First-principles data

Formula, Symmetry, System, Functional, Remark, Result
AlTiTaO6, No. 102, "neutral vacant Al site (Va_Al), 36-atom cell, μ_i = μ_i(pure element)", DFT (PBEsol), doubtful, defect formation energy 12.1 eV
ordered Sn1.5GeSi0.5N4, No. 160, "C dopant on a N site (C_N) (site 1 of 4), on 1 of 32 sublattice sites", AM05, -, net spin moment of the cell 1 μB; largest spin moment on one atom 0.210 μB
Hf2Mo3Si4, P21/c, -, WC, -, density of states within about 0.4 eV of the Fermi level 0.548 states/eV per atom
LaYPt2, No. 38, "(010) surface, 3.8 Å thick", r2SCAN meta-GGA, -, density of states within about 0.2 eV of the Fermi level 0.642 states/eV per atom
Ta3Nb4Fe, No. 123, "neutral vacant Fe site (Va_Fe), 32-atom cell, μ_i = μ_i(pure element)", DFT (PBEsol), -, defect formation energy 2.1 eV
B2 VRu, Pm-3m, "Sc substituting for V, 1 in 16", PET-MAD-S 1.6 (machine-learned potential), -, substitution energy -0.9 eV
PaCl4, I41/amd, "(110) surface, 8.8 Å film", r2SCAN meta-GGA, -, largest spin moment on one atom 1.241 μB
Sc2Zr2O7, No. 12, "(110) surface, 15.8 Å thick", r2SCAN+rVV10, -, electron affinity 2.7 eV
Sr2Zn4Ga3Ge, C222, "neutral Ga-on-Zn antisite (site 1 of 3), 30-atom cell", r2SCAN meta-GGA, -, density of states within about 0.4 eV of the Fermi level 0.311 states/eV per atom
PuOsB4, No. 65, "Co dopant on an Os site (Co_Os), on 1 of 4 sublattice sites", DFT-LDA, not the ground state, density of states within about 0.4 eV of the Fermi level 0.931 states/eV per atom; spin polarisation near the Fermi level 65.94 %; net spin moment of the cell 17.46 μB; largest spin moment on one atom 4.041 μB
HfTaGe, No. 139, "(100) surface, 7.7 Å thick", HISS, -, calculated band gap 0.0 eV
TiIrPdCu, F-43m, "(110) surface, 4.3 Å film", r2SCAN meta-GGA, -, surface energy 2.0 J/m2
Fe2Pd6CuAg, No. 8, -, PET-OMat-S (machine-learned potential), doubtful: the cell and its end members may not have kept one structure, energy of mixing from FePd3Cu and FePd3Ag in the C2/m structure 14.22 meV/atom
SrTcO3, C2/m, "(100) surface, 6.1 Å film", BLYP, -, calculated smallest direct gap 0.727 eV
Rh2Pt, I4/mmm, "(101) surface, 10.5 Å film", DFT (PBEsol), -, work function 5.0 eV
Ag2Cr2O7 (silver(I) dichromate), No. 12, "vanadium dopant on a Cr site, on 1 of 6 sublattice sites", DFT (PBEsol), doubtful, substitution energy -1.0 eV
Y2Pd2Cu3, No. 12, "(100) surface, 8.9 Å thick", DFT (PBEsol), -, density of states within about 0.2 eV of the Fermi level 0.533 states/eV per atom
Sb4O2S2TeSe, No. 8, -, r2SCAN meta-GGA, -, mean electron mass 0.27 m_e
ordered ZnSiAs0.5P1.5, No. 5, -, GW (G₀W₀@HSE06), -, calculated band gap 2.0 eV
Ca4Pt3, No. 166, -, HSE06 hybrid DFT, doubtful: it includes the strain energy of another functional's geometry, energy of formation -0.9 eV/atom
Pt2Pd5, C2/m, "neutral Pd vacancy (next to 9 Pd and 3 Pt), 28-atom cell, Pd-rich", HSE06 hybrid DFT, doubtful: it includes the strain energy of another functional's geometry, defect formation energy 1.2 eV
NiPdGe, No. 189, -, DFT (PBEsol), -, calculated band gap 0.0 eV
Na2RaSnSe4, No. 121, -, MS-PBEl, doubtful, hole mass (harmonic mean over directions) 1.190 m_e
SrCuO2, No. 63, "Ru dopant on a Cu site (Ru_Cu), on 1 of 8 sublattice sites", r2SCAN meta-GGA, "doubtful: the cells may be in different spin or electronic states, so their differences needn't come from the stated change", substitution energy 0.6 eV